PET-OMat-S (machine-learned potential) run on Y₂CuGa in Fm3̄m finished: arithmetic mean of the Voigt and Reuss shear moduli = 31.82 GPa, polycrystalline Young's modulus (Hill) = 82.07 GPa, second-order elastic constant C11 = 96.59 GPa, second-order elastic constant C12 = 49.33 GPa, second-order elastic constant C44 = 38.83 GPa, ν (Hill average) = 0.290
PBEsol run on Ba₃Sr₃AsP₂Br₃ in Cm finished: arithmetic mean of the Voigt and Reuss shear moduli = 17.42 GPa, polycrystalline Young's modulus (Hill) = 43.90 GPa, maximum zone-centre vibrational frequency of the computational cell = 225.4 1/cm, mixing enthalpy with respect to R3m BaSrPBr and R3m BaSrAsBr = 0.543 meV/atom, ν (Hill average) = 0.260, vL (polycrystal) = 3.526 km/s